Task: estimate the DFT-HSE06 result for B1 GaN.
Answer: calculated band gap 1.87 eV
Experiment gives GaN (wurtzite, P63mc) a band gap of 3.44 eV (300 K).

Task: estimate the DFT-PBEsol result for a (10-10) slab of NiPdGe [P-62m] (21.5 Å thick).
Answer: surface energy 1.76 J/m²